DFT results

- Zn5S2SeTe2 in Cm: PBEsol (remark: doubtful) average high-frequency dielectric constant 7.736, n_avg (long-wavelength limit, mean over directions) 2.781